{"formula": "HF attack on Si(OH)3-OH in water with cleavage of the Si-O bond", "case": "no further explicit waters, etchant at 1 mol/L, associative path", "xc": "PBE0-D3(BJ)/SMD//B3LYP-D4", "remark": "this method missed its lab check; the change with temperature is unreliable", "log10 of the Eyring rate per bond in s⁻¹ (80 °C, 1 mol/L of etchant)": -2.3}
{"formula": "gas-phase dissociative ionization e⁻ + Hf(NMe2)3(OMe) → Hf(NMe2)2(OMe) + NMe2⁺ + 2 e⁻", "xc": "ωB97M-V//ωB97X-D3(BJ)", "remark": "not checked against measurements; a ground state's spin is unsure; the ion is taken intact, though it has a lower isomer", "thermochemical threshold energy at 0 K [eV]": 12.92}